Calculated properties

- pristine molybdenum (110) substrate, O atom (bonded to C and Hf, and to Mo of the surface; one of 3 alike) of intact adsorbed Hf(OtBu)4, surface concentration Γ = 0.65 nm⁻²: PBEsol ΔSCF on r2SCAN+rVV10 geometries (remark: its lab check passed, but had no case like this) core-level O 1s binding energy (from the Fermi level, calibrated to one measured line) 531.41 eV
- hydroxylated monoclinic HfO2(001), with 7.6 bridging OH per nm², surface O atom (bonded to 2 Hf, and to Ta of the adsorbate; 0.2 Å below the adsorbate-free surface's top heavy atom) beside the adsorbed product of the step O-H* + Ta(NMe2)5 → O-Ta(NMe2)4* + HNMe2, coverage 0.95 per nm²: r2SCAN ΔSCF on r2SCAN+rVV10 geometries (remark: its lab check passed, but had no case like this; the product may have lower forms) core-level O 1s binding energy (from the vacuum level of the adsorbate-free surface, calibrated to one measured line) 535.04 eV, core-level O 1s binding-energy shift (relative to the substrate's own line) -0.26 eV, initial-state part of the O 1s shift (relative to the substrate's own line) -0.15 eV, final-state (screening) part of the O 1s shift (relative to the substrate's own line) -0.11 eV
- AlN(10-10) fully covered with Al-OH and N-H groups (one OH per top Al, one H per top N), surface O atom (bonded to Al, and to In of the adsorbate; accepting an H bond from N, accepting an H bond from O; level with the adsorbate-free surface's top heavy atom) beside the adsorbed product of the step O-H* + InMe3 → O-InMe2* + CH4, surface concentration Γ = 1.08 nm⁻²: r2SCAN ΔSCF on r2SCAN+rVV10 geometries (remark: its lab check passed, but had no case like this; the surface is metastable, as it has a lower form; the product may have lower forms) core-level O 1s binding energy (from the vacuum level of the adsorbate-free surface, calibrated to one measured line) 534.08 eV
- hydroxylated wurtzite ZnO(10-10) bearing terminal OH, bridging OH and H<sub>2</sub>O at 3.0, 3.0 and 3.0 per nm² respectively, O atom (in C2H3O2; bonded to C; accepting 2 H bonds from O) of reacted acetic acid (split into C2H3O2 (on Zn) and H (on O)), surface concentration Γ = 0.75 nm⁻²: r2SCAN ΔSCF on r2SCAN+rVV10 geometries (remark: other products may be lower) core-level O 1s binding energy (from the vacuum level of the adsorbate-free surface, calibrated to one measured line) 536.44 eV, core-level O 1s binding-energy shift (relative to the substrate's own line) 1.49 eV, initial-state part of the O 1s shift (relative to the substrate's own line) 0.16 eV, final-state (screening) part of the O 1s shift (relative to the substrate's own line) 1.33 eV
- Ge(100)-(2×1), with one OH and one H on each dimer, and every OH on the same side of the row, surface O atom (bonded to Ge, and to Al of the adsorbate; level with the adsorbate-free surface's top heavy atom) beside the adsorbed product of the step O-H* + AlMe2(OiPr) → O-AlMe(OiPr)* + CH4, coverage 0.78 per nm²: r2SCAN ΔSCF on r2SCAN+rVV10 geometries (remark: its lab check passed, but had no case like this; the product may have lower forms) core-level O 1s binding energy (from the vacuum level of the adsorbate-free surface, calibrated to one measured line) 534.43 eV
- pristine copper (100) substrate, O atom (bonded to 2 O) of intact adsorbed O3, surface concentration Γ = 0.99 nm⁻²: RPBE ΔSCF on r2SCAN+rVV10 geometries (remark: at best metastable, as a reacted form is lower) core-level O 1s binding energy (from the Fermi level, calibrated to one measured line) 532.25 eV
- hydroxylated monoclinic ZrO<sub>2</sub>(-111) surface (4.5 bridging OH/nm²), surface O atom (bonded to H and 2 Zr, and to Hf of the adsorbate; 0.2 Å below the adsorbate-free surface's top heavy atom) beside the adsorbed product of the step O-H* + O-HfCl3* → (O)2HfCl2* + HCl (earlier: HfCl4 binds at O-H and loses Cl as HCl), surface concentration Γ = 0.75 nm⁻²: r2SCAN ΔSCF on r2SCAN+rVV10 geometries (remark: its lab check passed, but had no case like this; the product may have lower forms) core-level O 1s binding energy (from the vacuum level of the adsorbate-free surface, calibrated to one measured line) 536.12 eV, core-level O 1s binding-energy shift (relative to the substrate's own line) 1.46 eV, initial-state part of the O 1s shift (relative to the substrate's own line) 0.48 eV, final-state (screening) part of the O 1s shift (relative to the substrate's own line) 0.98 eV
- (101) surface of α-cristobalite SiO<sub>2</sub> with a single-silanol density of 4.9 nm⁻², O atom (in C4H10AlO3; bonded to 2 O) of the adsorbed product of the step O-AlEt2* + O3 → O-AlEt(OOOEt)* (earlier: AlEt3 monomer binds at O-H and loses Et as C2H6), surface concentration Γ = 0.61 nm⁻²: r2SCAN ΔSCF on r2SCAN+rVV10 geometries (remark: its lab check passed, but had no case like this; the product may have lower forms; less sure, as electrons probably drifted into a level that the hole pulls down) core-level O 1s binding energy (from the vacuum level of the adsorbate-free surface, calibrated to one measured line) 539.93 eV, core-level O 1s binding-energy shift (relative to the substrate's own line) 1.96 eV, final-state (screening) part of the O 1s shift (relative to the substrate's own line) -0.45 eV
- hydroxylated bixbyite In2O3(111), with 3.4 bridging OH per nm², surface O atom (bonded to 2 H and In; donating 2 H bonds to O; 0.7 Å above the adsorbate-free surface's top heavy atom) beside reacted hexafluoroacetylacetone (enol) (split into C5HF6O2 (on In) and H (on O)), coverage 0.56 per nm²: HSE06 ΔSCF on r2SCAN+rVV10 geometries (remark: its lab check passed, but had no case like this; other products may be lower) core-level O 1s binding energy (from the vacuum level of the adsorbate-free surface, calibrated to one measured line) 538.16 eV, core-level O 1s binding-energy shift (relative to the substrate's own line) 4.33 eV
- Al<sub>2</sub>O<sub>3</sub> (amorphous, bare surface), surface O atom (bonded to 3 Al; 1.3 Å below the adsorbate-free surface's top heavy atom) beside intact adsorbed pyridine, surface concentration Γ = 0.90 nm⁻²: HSE06 ΔSCF on r2SCAN+rVV10 geometries (remark: one small patch, and a learned potential made the glass; a bond of the surface opens) core-level O 1s binding energy (from the vacuum level of the adsorbate-free surface, calibrated to one measured line) 536.99 eV, core-level O 1s binding-energy shift (relative to the substrate's own line) 0.16 eV
- hydroxylated anatase TiO<sub>2</sub>(001) at a terminal OH coverage of 4.7 nm⁻², O atom (in CH3O; bonded to C, and to Ti of the surface; accepting an H bond from O) of the adsorbed product of the step OH* + MeOH → OMe* + H2O, surface concentration Γ = 0.78 nm⁻²: PBEsol ΔSCF on r2SCAN+rVV10 geometries (remark: the real surface's full reconstruction is left out; the product may have lower forms) core-level O 1s binding energy (from the vacuum level of the adsorbate-free surface, calibrated to one measured line) 537.07 eV, core-level O 1s binding-energy shift (relative to the substrate's own line) 1.39 eV
- H–Si(110) (one Si–H bond per top-layer atom), O atom (bonded to 2 Si of the surface) of reacted N2O (split into N2 (with no bond to the surface) and O (on Si)), surface concentration Γ = 0.80 nm⁻²: r2SCAN ΔSCF on r2SCAN+rVV10 geometries (remark: other products may be lower) core-level O 1s binding energy (from the vacuum level of the adsorbate-free surface, calibrated to one measured line) 535.96 eV
- β-Si<sub>3</sub>N<sub>4</sub>(0001) surface with 6.0 NH<sub>2</sub> and 6.0 NH groups per nm², O atom (in Cl2OV; bonded to V) of the adsorbed product of the step N-H* + VOCl3 → N-VOCl2* + HCl, surface concentration Γ = 0.67 nm⁻²: HSE06 ΔSCF on r2SCAN+rVV10 geometries (remark: its lab check passed, but had no case like this; the product may have lower forms; less sure, as electrons probably drifted into a level that the hole pulls down) core-level O 1s binding energy (from the vacuum level of the adsorbate-free surface, calibrated to one measured line) 535.21 eV
- a-InGaZnO<sub>4</sub> functionalized with OH at 6.9 groups/nm², surface O atom (bonded to H and In, and to Hf of the adsorbate; 0.2 Å above the adsorbate-free surface's top heavy atom) beside the adsorbed product of the step O-HfCl3* + H2O → O-HfCl2(OH)* + HCl (earlier: HfCl4 binds at O-H and loses Cl as HCl), surface concentration Γ = 0.86 nm⁻²: HSE06 ΔSCF on r2SCAN+rVV10 geometries (remark: its lab check passed, but had no case like this; one small patch, and a learned potential made the glass; the surface is metastable, as it has a lower form; the product may have lower forms) core-level O 1s binding energy (from the vacuum level of the adsorbate-free surface, calibrated to one measured line) 536.51 eV, core-level O 1s binding-energy shift (relative to the substrate's own line) 1.98 eV
- Ti<sub>3</sub>AlC(001)/m-HfO<sub>2</sub>(001)/Ti<sub>3</sub>AlC(001) MIM structure, O atom (bonded to 3 Hf at 2.01 to 2.12 Å; 2.6 Å from the defect's centre; 3.5 Å into the monoclinic HfO2(001) from the electrode's outer plane) at interstitial O (1.9 Å into the monoclinic HfO2(001) from the electrode's outer plane) in a stack: PBEsol ΔSCF on r2SCAN geometries (remark: atoms' shifts narrowly missed their lab check; one small model of the interface; the stack's own moments are left out; the oxide's binding energies are probably too high) core-level O 1s binding energy (from the Fermi level, calibrated to one measured line) 531.33 eV
- hydroxylated (010) face of beta-Ga<sub>2</sub>O<sub>3</sub> bearing 5.8 terminal and 5.8 bridging OH groups per square nanometer, surface O atom (bonded to 2 Ga; accepting an H bond from N, accepting an H bond from O; 1.7 Å below the adsorbate-free surface's top heavy atom) beside reacted HfCp(NMe2)3 (turned into C11H25HfN3 (with H2 from the slab, on O)), surface concentration Γ = 0.73 nm⁻²: HSE06 ΔSCF on r2SCAN+rVV10 geometries (remark: its lab check passed, but had no case like this; other products may be lower) core-level O 1s binding energy (from the vacuum level of the adsorbate-free surface, calibrated to one measured line) 534.75 eV, core-level O 1s binding-energy shift (relative to the substrate's own line) -1.00 eV